First-principles data

1. monoclinic Y6AsSb5 [C2/m], (010) surface, film thickness 12.8 Å: DFT (r2SCAN) computed band gap 0.00 eV
2. Co2Ga2Sn [P-3m1], (0001) surface, 14.6 Å film: hybrid DFT (HSE06) computed band gap 0.00 eV
3. monoclinic In4Al2P2SbAs3 [Pm]: TPSSh computed band gap 0.60 eV
4. orthorhombic K2TlBr3 [Immm], (001) surface, film thickness 13.9 Å: hybrid DFT (HSE06) computed band gap 4.36 eV
5. tetragonal Ba2Zn [I4/mmm]: hybrid DFT (HSE06) computed band gap 0.00 eV
6. IrRhZn4Si2, slab cut parallel to the (11-20) plane, ~8 Å thick: DFT (PBEsol) computed band gap 0.00 eV
7. trigonal BaMnP2S8 [P-3], (11-20) surface, film thickness 8.7 Å: DFT-LDA computed band gap 0.00 eV
8. monoclinic Bi2O2Se [C2/c], (001) surface, film thickness 11.5 Å: vdW-DF3-opt1 computed band gap 1.86 eV
9. tetragonal HfCo2B2 [I4/mmm], (100) surface, film thickness 6.8 Å: DFT (PBEsol) computed band gap 0.00 eV
10. Ni3ZnAl2 [P4/mmm], (110) surface, 6.1 Å film: HISS computed band gap 0.00 eV
11. trigonal Rh3NiAl6 [P3m1]: WC computed band gap 0.00 eV
12. triclinic AsNbO4 [P-1]: HSE06+D3 computed band gap 3.97 eV